Calculated properties

1. antiparallel bilayer of BN in Ab Ba stacking, stacking sequence read from the bottom up, capital letters denote anions: DFT-LDA (remark: not checked against measurements) van der Waals gap (distance between facing atomic planes) 3.247 Å, interlayer shear mode of rigid layers 34.4 1/cm, out-of-plane rigid-layer mode frequency 80.6 1/cm
2. splitting of cyclo[C(CH₃)(SiI₂)CHCHCHCH] into cyclo[C(CH₃)(SiI)CHCHCHCH] and atomic iodine on silicon-terminated PtSi(011) (all species adsorbed, axes b < a < c): rev-vdW-DF2 (remark: not checked against measurements) ΔEr (each adsorbed species calculated separately) -0.16 eV
3. an isolated pair of neutral Ni and Nb atoms, lowest electronic state found, relative to the separate atoms: scalar-relativistic Hartree-Fock (remark: not checked against measurements) pair interaction energy at an interatomic distance of 0.6 Å 1009.4 eV, pair interaction energy at an interatomic distance of 0.7 Å 542.2 eV, pair interaction energy at an interatomic distance of 0.8 Å 304.3 eV, pair interaction energy at an interatomic distance of 0.9 Å 179.1 eV, pair interaction energy at an interatomic distance of 1 Å 109.4 eV, pair interaction energy at an interatomic distance of 1.1 Å 68.36 eV
4. c-Si, In_Si–Hᵢ center, charge state 0, C1 symmetry, close to Cs: r²SCAN length of the H–Si bond at the defect center in a supercell of 64 lattice sites with single-k-point sampling 1.489 Å, total spin moment m_spin 0 Bohr magnetons
5. BH(AsH₃)(g) dissociating to BH(g) and AsH₃(g): B2GP-PLYP-D3(BJ)//ωB97X-D3(BJ) (remark: not checked against measurements; a ground state's spin is unsure; a species has a lower, rearranged form; the neutral has a lower form) energy required to break the bond at T = 0 K 0.40 eV
6. Al₀.₇₅Sc₀.₂₅N in the flat-layer P6_3/mmc-type hexagonal structure (planarity imposed), 2.08% of cation sites occupied by La, 0 GPa, Al₃₅Sc₁₂LaN₄₈ quasirandom supercell, single configuration: r2SCAN+rVV10 cell volume normalised by the number of cation sites 21.66 Å³, c/a lattice parameter ratio 1.256
7. otherwise H-covered GaN(0001), reaction OH* + H* → O* + H2(g) (elimination from an adsorbed fragment; the group's H leaves with the other site's H) at two neighbouring top atoms (Ga-OH and Ga-H), H on three top atoms in four, 1.05 nm² cell: RPBE//r2SCAN+rVV10 (remark: not checked against measurements; the surface rearranged as it relaxed) activation energy Ea 1.45 eV, reverse activation barrier measured from the adsorbed final state 0.42 eV
8. orthorhombic YSi (space group Cmcm), hop of a host Si atom into an adjacent Si vacancy, 4.28 Å hop along (-1, 0, 0) in fractional coordinates: GGA-PBEsol (remark: not checked against measurements; not relaxed in its magnetic state) migration energy Em 4.28 eV
9. I atom transfer from adsorbed MoO₂I to the Si-terminated (112) surface of tetragonal MoSi₂, leaving MoO₂*: harmonic transition-state theory on r2SCAN+rVV10//rev-vdW-DF2 (remark: the same calculation in rev-vdW-DF2 missed its lab check on barriers; the surface itself rearranges) lg(k_fwd/s⁻¹) at 200 °C 11.4, lg(k_fwd/s⁻¹) at 300 °C 11.6, lg(k_fwd/s⁻¹) at 400 °C 11.7, log10 of the reverse reaction rate per site in s⁻¹ at unit coverages and 300 °C 9.6
10. Be-substituted polar orthorhombic ZrO₂ with Be on 3.12% of cation sites and 1.56% of the O sites vacant to compensate it, (001) film, εxx = εyy = +2%, single SQS cell (Zr₃₁BeO₆₃): r2SCAN+rVV10 mean net Bader charge of Be 1.75 e, mean net Bader charge of Zr 2.69 e, mean net Bader charge of O -1.35 e
11. (0001) surface of β-Si₃N₄ bearing 6.0 NH₂ and 6.0 NH per square nanometer, band of the symmetric N-H stretch of hydrogen-bonded NH2 bonded to Si (the higher in wavenumber of 2 such; 2 modes per cell) at the reacting site after the step N-MoF5* + N2H4 → N-MoF4(NHNH2)* + HF (earlier: MoF6 binds at N-H and loses F as HF; one surface proton had also moved), cell covering 1.5 square nanometres: r2SCAN+rVV10 (remark: such values missed their lab check in r2SCAN+rVV10; the product may have lower forms; rough for a hydrogen-bonded group) anharmonic vibrational frequency in the Morse approximation 3359 1/cm
12. a free-standing (011) film of 8 cation layers cut from polar orthorhombic (Pca21) ZrO2, polar axis c, with 1 × (O added as a peroxide) on each face per 38 Å² cell, faces named by its polarization as cut: HSE06 on r2SCAN+rVV10 geometries (remark: not checked against measurements; the film left that phase as it relaxed, and what it became depends on the search; the k-mesh can miss a band edge) IE (positive polar face) 7.21 eV, ionization potential (IP) of the negative polar face 7.22 eV, χ (P⁺ surface) 1.96 eV, electron affinity χ of the negatively poled surface 1.97 eV, theoretical band gap Eg (counting any surface states) 5.2 eV
13. bare TiN(100), reaction Ru(PhEt)(Et-chd) → Ru(PhEt)* + Et-chd* (Ru(PhEt)(Et-chd) = (1-ethyl-1,4-cyclohexadiene)(ethylbenzene)ruthenium) at a full inhibitor layer of acetylacetone (enol) (bound by Hacac → C5H7O2* + ½ H2; 3.4 per nm²), 1.78 nm² cell: r2SCAN+rVV10 (remark: not checked against measurements; a surface atom is drawn up, over an unknown barrier; from a constrained structure, not a true saddle; its electronic state is in doubt) ΔETS (vs. separated reactants) 6.18 eV, ΔE‡ (from the adsorbed state) 6.88 eV, change in transition-state energy on inhibition, inhibited minus uninhibited, most favourable site on each surface 6.08 eV
14. ZB GaAs, Alᵢ, net charge +1 per defect, number density 1 x 10^20/cm^3, scattering by free charge carriers excluded: PBEsol (partly with r2SCAN force constants) + T-matrix and Boltzmann transport (remark: the same calculation in r2SCAN missed its lab check on dopants that give free carriers; the defect's scattering is probably a little low) mean inverse phonon lifetime at 0.5 THz from defect-induced force-constant changes alone 0.048 ns⁻¹, mean inverse phonon lifetime at 1 THz from defect-induced force-constant changes alone 1.2 ns⁻¹, mean inverse phonon lifetime at 1.5 THz from defect-induced force-constant changes alone 42 ns⁻¹, mean inverse phonon lifetime at 2 THz from defect-induced force-constant changes alone 65 ns⁻¹, mean inverse phonon lifetime at 3 THz from defect-induced force-constant changes alone 68 ns⁻¹, mean inverse phonon lifetime at 4 THz from defect-induced force-constant changes alone 66 ns⁻¹
15. an O vacancy near the interface of Hf0.5Zr0.5O2/SiO2 on Si(001), 2.3 Å into the amorphous SiO2 from interface 3, the second interface of SiO2 with Hf0.5Zr0.5O2, at a site bonded to 2 Si, Fermi level at the VBM of Si, against O2 molecules: HSE (remark: one site in one model; not checked against measurements) formation energy, charge state 0 5.64 eV
16. short-circuited VN(111)/Al₀.₆₇Sc₀.₃₃N(0001)/VN(111) capacitor with a wurtzite film and V-terminated electrodes, thickness = 8 cation planes, lower-concentration cation in ordered zigzag chains, misfit strain applied to the rock-salt VN electrodes, abrupt interfaces and a single domain assumed: PBEsol on r2SCAN+rVV10 geometries (remark: the same calculation in HSE06 missed its lab check; an electrode reconstructed) φBn at the interface where P points from the electrode into the film 0.58 eV, conduction-band offset from the electrode Fermi level (P toward the interface) 1.28 eV, Φp (P pointing away from the interface) 2.25 eV, depth of the valence-band maximum below the electrode Fermi level (P toward the interface) 1.56 eV
17. O-loss channel forming SiI₂⁻ in DEA to gaseous SiOI₂: PBE0-D3(BJ)//ωB97X-D3(BJ) (remark: not checked against measurements) thermochemical threshold Eth(0 K) 3.49 eV
18. amorphous InGaZnO4 of low density (5.53 g/cm³), O atom (bonded to 1 Ga and 3 Zn; 3.59 Å from the defect) at an O vacancy (charge +2; the missing O was bonded to 2 In and 1 Ga; nearest metals In at 2.1 Å, In at 2.5 Å, Ga at 2.6 Å, Ga at 3.2 Å and Zn at 3.6 Å): r²SCAN (remark: not checked against measurements; a learned potential made the glass; includes a lasting rearrangement of the glass; without the cell's charged background, about 0.2 eV higher per unit of positive charge; with the core hole its sign may differ) O 1s binding energy shift in the initial-state approximation, relative to the O mean in the pristine film -0.29 eV, ΔEB(O 1s, initial state) with respect to the same site in the defect-free cell 0.00 eV
19. HfO₂ with the monoclinic P21/c structure and 3.12% cationic substitution by Sn, 0 GPa, Hf₃₁SnO₆₄ quasirandom supercell, single configuration: HSE (remark: not checked against measurements) average high-frequency dielectric constant ε∞ 4.26
20. In-Zn-O in the amorphous phase (In:Zn at. ratio 1:5), Zn atom (with a share of the trapped electrons; neighbours O at 1.96 and 1.96 Å; nearest metal Zn at 2.47 Å; 1.36 Å from the defect) at an O vacancy (charge 0; the missing O was bonded to 4 Zn; nearest metals Zn at 1.4 Å, Zn at 1.7 Å, Zn at 2.1 Å, Zn at 2.5 Å and Zn at 3.6 Å): LAK on r2SCAN geometries (remark: such values missed their lab check; a learned potential made the glass) ⁶⁷Zn quadrupolar coupling constant C_Q 42.2 MHz, EFG tensor asymmetry 0.19
21. the reaction NH3* + O* → NH2* + OH* on Al/Rh-terminated RhAl(110): r2SCAN+rVV10//rev-vdW-DF2 (remark: not checked against measurements) ΔEr (each adsorbed species calculated separately) 0.27 eV
22. AlN (wurtzite, compensated vacancies, cation sites 2.08% vacant, N sites 2.08% vacant), Al₄₇N₄₇ supercell, zero stress: r2SCAN+rVV10 effective coordination number (ECN) of Al 3.9, mean bond length of aluminum atoms 1.885 Å, effective coordination number (ECN) of N 3.9, mean bond length of nitrogen atoms 1.885 Å
23. Al at the Σ5 (210)[001] symmetric tilt grain boundary in bcc Mo, substituting for Mo, 1.13 solute atoms per nm²: LAK + Landauer transport (remark: the same calculation in r2SCAN missed its lab check on pure metals' clean boundaries; may not be converged) ΔRA relative to the clean boundary 0.036 fΩ m², AR 1.03 fΩ m², average electron reflection coefficient 54.5 %, Landauer conductance divided by cross-sectional area 0.5306 ×10¹⁵ S/m²
24. oxidation of the Ga–Sb bond in the GaSb cluster model GaCl₂(H₂O)-SbH₂ by Br₂ in aqueous solution, 3 additional explicit water molecules, 1 M etchant, stepwise oxidation: LC-ωPBE-D3(BJ)/SMD//B3LYP-D4 (remark: this method missed its lab check; includes the metal's uptake of water; the metal may hold too few waters) G_rel of the reactant complex (RC) at 25 °C, with the infinitely separated reactants set to zero 25.4 kJ/mol, Gibbs energy of the first intermediate relative to the separated reactants (with the bond whole and no new group other than water on the metal after the oxidant has split, 25 °C) -171.4 kJ/mol, Gibbs energy of the second intermediate relative to the separated reactants (with the bond whole and no new group other than water on the metal after the oxidant has split, 25 °C) -206.9 kJ/mol, free energy of the third transition state (Ga-Sb bond breaking) with respect to the isolated reactants at 25 °C -191.2 kJ/mol, ΔG(separated reactants → product complex) at 25 °C -258.8 kJ/mol
25. C (space group Fd-3m), Cu on C's site, charge -1, 2 unpaired electrons, no free-carrier scattering, 1e20 defects/cm³: HSE06 (partly with r2SCAN force constants) + T-matrix and Boltzmann transport (remark: the same calculation in r2SCAN missed its lab check on dopants that give free carriers; leaves out scattering by the defect's spin or reorientation; rough, as its spin state depends on the k-points) lattice thermal conductivity at 300 K with defect scattering from the mass difference only 704 W/m·K, lattice thermal conductivity κL at 300 K including only the force-constant perturbation of the defect 568 W/m·K
26. short-circuited Cu(001)/PbTiO₃(001)/Cu(001) capacitor with a tetragonal P4mm film, 17 cation planes thick, ending in PbO, fcc Cu strained to fit the film, abrupt single-domain model: r2SCAN+rVV10 (remark: not checked against measurements; the electrode is strained by up to 8.7%) out-of-plane strain at the film centre with respect to bulk constrained to the same in-plane lattice -1.7 %
27. gaseous PH2(OiPr): PBE0-D3(BJ) permanent dipole moment 2.03 D, HOMO eigenvalue -7.35 eV, theoretical E_gap (HOMO-LUMO) 7.05 eV, ZPVE 305.4 kJ/mol, molar entropy under standard conditions of pressure, 298 K 346 J/(mol K), strongest IR band position (harmonic) 973 1/cm
28. dangling bond on a silicon atom with two Si and one O nearest neighbors, in the vicinity of the interface of the Si(001)/SiO₂/HfO₂ stack, 0.6 Å into the Si from interface 1, the upper (001) face of Si against SiO2, total charge 0, reaction: Si-F + H2O → Si-OH + HF: r2SCAN + transition-state theory with a kT/h prefactor (remark: one path at one site in one model; not checked against measurements) lg(kf/s⁻¹), ZPE-corrected, at 125 °C -1.4, lg(kf/s⁻¹), ZPE-corrected, at 400 °C 4.7, log10 of the backward rate constant in s⁻¹, including ZPE correction, at 125 °C -21.7, log10 of the backward rate constant in s⁻¹, including ZPE correction, at 400 °C -7.3
29. twofold-coordinated N with a dangling bond (bonded to two Si) near the Si₂N₂O/Si(001) interface, 0.9 Å into the amorphous Si2N2O from interface 1, total charge +1, reaction: among the atoms of N-H + H on an anion, a step that breaks Si-H, Si-Si, Si-H and N-H and forms Si-Si, Si-N and H-H: HISS (remark: one path at one site in one model; a more direct path may be much lower; an end point may not be fully relaxed; more than one step, with one saddle converged; not checked against measurements) Ea,rev 1.05 eV
30. α-cristobalite SiO₂(101) with OSiMe3 and OH coverages of 2.4 and 2.4 nm⁻², O atom (in CO2; bonded to C) of reacted CO2 (turned into C2H3O2 (with CH3 from the slab, on Si)), areal coverage of 0.61 per square nanometer: PBEsol ΔSCF on r2SCAN+rVV10 geometries (remark: not checked against measurements; one of several forms of this termination; other products may be lower) EB(O 1s) − EB(O 1s, O bonded to C in CO₂ gas) -4.32 eV
31. a-InGaZnO (In:Ga:Zn = 1:1:2), Zn atom (bonded to 4 O; 3.07 Å from the defect) at interstitial H (charge -1; as H on metal; nearest metals Zn at 1.7 Å, Zn at 1.8 Å, Ga at 2.2 Å, Zn at 2.9 Å and Zn at 3.1 Å): LAK on r2SCAN geometries (remark: such values missed their lab check; a learned potential made the glass; usually not the lowest form at this charge; includes a lasting rearrangement of the glass) ⁶⁷Zn quadrupolar coupling constant C_Q 24.1 MHz
32. Br-loss channel forming ZrBr₂⁻ in DEA to gaseous ZrBr₃: r2SCAN-D4//ωB97X-D3(BJ) (remark: not checked against measurements; a ground state's spin is unsure) thermochemical threshold Eth(0 K) 3.43 eV